Simulation summary

With r²SCAN, we obtain for Ca1 Ir1 Os1 Si2 (I-4m2) a mass per unit volume of 9.44 g cm⁻³, an energy relative to competing phases of -16 meV/atom, a cohesive energy of 6.15 eV per atom and a density of states at the Fermi level of 0.51 per eV per atom.
Calculations on Al4 La1 Th1 (P6/mmm) with r²SCAN yield a mass per unit volume of 5.41 g cm⁻³, a cohesive energy of 4.55 eV per atom and a density of states at the Fermi level of 0.448 per eV per atom.
With r²SCAN, we obtain for NaCaSb3O9 (P-1) a mass per unit volume of 4.91 g cm⁻³, an energy relative to competing phases of 53 meV/atom and a cohesive energy of 4.51 eV per atom.
With r²SCAN, we obtain for Mg1 Ni2 Y2 (P4/mbm) a mass per unit volume of 5.25 g cm⁻³, an energy relative to competing phases of 5 meV/atom, a cohesive energy of 4.17 eV per atom and a density of states at the Fermi level of 0.72 per eV per atom.
With r²SCAN, we obtain for ordered Zr0.2Ti0.8C (I4/m) a mass per unit volume of 5.28 g cm⁻³, an energy relative to competing phases of 58 meV/atom, a cohesive energy of 7.18 eV per atom and a density of states at the Fermi level of 0.13 per eV per atom.
With r²SCAN, we obtain for Bi2 C1 Zr2 (P-3m1) a mass per unit volume of 8.76 g cm⁻³, a cohesive energy of 5.37 eV per atom and a density of states at the Fermi level of 0.33 per eV per atom.
Calculations on As1 Cd1 Pt5 (P4/mmm) with r²SCAN yield a mass per unit volume of 16.86 g cm⁻³, an energy relative to competing phases of -24 meV/atom, a cohesive energy of 4.92 eV per atom and a density of states at the Fermi level of 0.41 per eV per atom.
With r²SCAN, we obtain for B2 Ir2 Th1 (Fddd) a mass per unit volume of 14.03 g cm⁻³, an energy relative to competing phases of -4 meV/atom, a cohesive energy of 7.33 eV per atom and a density of states at the Fermi level of 0.48 per eV per atom.
Calculations on InGaSe3 (P-3m1) with optB86b-vdW yield a mass per unit volume of 5.39 g cm⁻³ and an energy relative to competing phases of 30 meV/atom.
With r²SCAN+rVV10, we obtain for BaZnF4 (Cmc21) a mass per unit volume of 5.33 g cm⁻³, an energy relative to competing phases of 6 meV/atom and a cohesive energy of 4.69 eV per atom.
With GGA-PBE, we obtain for PaN (Fm-3m) a mass per unit volume of 13.39 g cm⁻³, an energy relative to competing phases of -204 meV/atom, a cohesive energy of 7.74 eV per atom and a density of states at the Fermi level of 0.61 per eV per atom.
Calculations on Sr2MnSbO6 (I4/m) with r²SCAN+U yield a mass per unit volume of 5.95 g cm⁻³ and an energy relative to competing phases of -23 meV/atom.